First-principles data

| Formula | Symmetry | System | Functional | Remark | Result | experimental value |
|---|---|---|---|---|---|---|
| InAl2GaSb4 | Pmm2 | - | PBE | - | reciprocal of the direction-averaged inverse hole effective mass 0.060 m_0; arithmetic mean of the Voigt and Reuss shear moduli 26.21 GPa; Young's modulus E in the Hill approximation 65.84 GPa; maximum phonon frequency at Γ (simulation cell) 306.5 cm-1; alloy formation enthalpy from the Pmm2 parent compounds InGa$_{3}$Sb$_{4}$ and InAl$_{3}$Sb$_{4}$ 1.130 meV per atom; Poisson's ratio from the Hill-averaged bulk and shear moduli 0.256 | - |
| MnB$_{2}$ | P6/mmm | neutral missing Mn atom, B-rich limit, 24-atom supercell | PBEsol | - | energy of formation 0.50 eV | - |
| ordered Sn$_{0.1875}$Si$_{0.3125}$Ge$_{0.5}$ | Pmm2 | Sb-on-Si substitution (site 3 of 4), sublattice concentration 1/10 | PBE | doubtful | substitution energy 0.42 eV | - |
| Ba$_{2}$SrSn$_{3}$O$_{9}$ | P-3m1 | - | HSE06@PBE | - | computed bandgap energy 2.35 eV | - |
| Ge$_{2}$SiC | P-4m2 | neutral Ge antisite on the Si site, 32-site supercell | GFN1-xTB (tight binding) | - | average DOS within approximately ±0.4 eV of the Fermi level 0.120 states/eV per atom | - |
| ordered YSc$_{1.5}$In$_{0.5}$N$_{3}$ | Cm | neutral Y antisite on the Sc site (site 3 of 3), supercell size: 24 atoms, reference: pure elements | PBE | doubtful: it includes the strain energy of another functional's geometry | energy of formation 0.60 eV | - |
| Al$_{2}$O$_{3}$ | R-3 | (11-20) surface plane, t$_{film}$ = 7.2 Å | PBE | - | VBM depth below vacuum 7.24 eV | - |
| ordered In$_{0.25}$Ga$_{0.25}$Al$_{0.5}$N | I-4 | (100) surface plane, t$_{film}$ = 4.5 Å | PBE0@PBE | - | VBM depth below vacuum 5.48 eV | - |
| ordered Mg$_{0.2}$Zn$_{0.8}$O | Imm2 | neutral missing Zn atom (site 1 of 2), 30-site supercell | LAK | - | total spin magnetic moment of the cell 2 μB; max. atomic spin moment m$_{s}$ 0.296 μB | - |
| LiSn$_{2}$As$_{2}$ | R-3m | (11-20) surface plane, t$_{film}$ = 8.0 Å | PBEsol | - | E$_{surf}$ 0.63 J m⁻² | - |
| alpha-SnO | - | free-standing 2D crystal, 1 layer thick | LDA | - | VBM depth below vacuum 5.45 eV | SnO (P4/nmm): ionisation energy = 4.65 eV (film, p-type, measured in air, photoelectron spectroscopy in air) |
| ordered Cd$_{0.5}$Zn$_{0.5}$Se | P-4m2 | neutral missing Se atom, (001) biaxial strain ε = +3%, 32-atom cell, relative to the pure elements | PBEsol | - | energy of formation 2.80 eV | - |
| K$_{4}$PtPd | R-3m | (11-20) surface plane, t$_{film}$ = 5.4 Å | HSE06@PBE | - | computed minimum direct band gap 1.494 eV | - |
| ordered Hf$_{0.5}$Zr$_{0.5}$O$_{2}$ | C2/m | - | LDA | - | computed bandgap energy 3.97 eV | - |
| CdSn$_{2}$O$_{3}$ | C2/m | N-on-O substitution (next to 1 Cd and 3 Sn), sublattice concentration 1/18 | PBEsol+D3(BJ) | - | total spin magnetic moment of the cell 0.998 μB; max. atomic spin moment m$_{s}$ 0.235 μB | - |
| SrAu2 | P6/mmm | (11-20) surface, 4.8 Å film | PBE | - | computed bandgap energy 0.00 eV | - |
| ordered ZnS$_{0.5}$Se$_{0.5}$ | P6$_{3}$mc | - | PBEsol | - | computed bandgap energy 1.20 eV | - |
| RhPb$_{2}$ | I4/mcm | (101) surface plane, t$_{film}$ = 4.4 Å | optB88-vdW | - | computed bandgap energy 0.00 eV | bulk RhPb2 (C16, I4/mcm): band gap = 0 eV (a metal, no gap) |
| ordered Ta$_{0.5}$Nb$_{0.5}$P | Imm2 | As-on-P substitution, dopant: As, 6.25% | PBE | - | cell length a 3.330 angstrom; cell parameter along the b axis 6.698 angstrom; cell length c 5.769 angstrom; mean distance between the dopant and its 6 nearest neighbours 2.590 angstrom; relative change in volume per atom 0.632 % | - |
| In2GaN2As | C2 | - | PBEsol | - | average DOS within approximately ±0.4 eV of the Fermi level 0.161 states/eV per atom | - |
| NaCl-type RbH | - | (110) surface plane, t$_{film}$ = 6.3 Å | HSE06@PBE | - | VBM depth below vacuum 3.77 eV | - |
| Li$_{2}$HfF$_{6}$ | P-31m | (11-20) surface plane, t$_{film}$ = 5.0 Å | HSE06@PBE | - | electron affinity χ 1.14 eV | - |
| ordered Hf$_{0.25}$Zr$_{0.25}$Ti$_{0.5}$O$_{2}$ | Cm | neutral missing Ti atom (site 1 of 2), 36-site supercell | PBEsol | - | total spin magnetic moment of the cell 4 μB; max. atomic spin moment m$_{s}$ 0.864 μB | - |
| ordered Ge$_{0.5}$Si$_{0.5}$O$_{2}$ | P2/c | - | PBE | - | cell volume per atom 8.7 A^3/atom | - |
| gamma-Ge3N4 | Fd-3m | Sb substituting for Ge (4-fold site), 1 in 12 | r2SCAN | doubtful: it includes the strain energy of another functional's geometry | substitution energy 3.09 eV | - |
| tetragonal LaVO4 | I41/amd | (110) surface, 5.3 Å film | r2SCAN | - | electron affinity χ 3.70 eV | - |
| Sc$_{2}$Ta$_{2}$GaAs | F222 | - | r²SCAN+D3(BJ) | doubtful: it includes the strain energy of another functional's geometry | formation enthalpy -0.63 eV per atom | - |
| willemite-II Si3N4 | I-43d | C substituting for N, 1 in 16 | PBEsol | - | total spin magnetic moment of the cell 1 μB; max. atomic spin moment m$_{s}$ 0.218 μB | - |
| MoVS3Se | P3m1 | Sb substituting for Se, 1 in 4 | PBE+D3(BJ) | - | substitution energy 1.76 eV | - |
| AlCu | P-6m2 | (11-20) surface plane, t$_{film}$ = 5.5 Å | PBE | - | WF 4.04 eV | - |
| Ti3CN2 | Immm | (001) surface, 18.0 Å film | WC | - | average DOS within approximately ±0.2 eV of the Fermi level 0.368 states/eV per atom | - |
| NbP | I4$_{1}$md | (110) surface plane, t$_{film}$ = 5.9 Å | PW91 | - | WF 3.89 eV | - |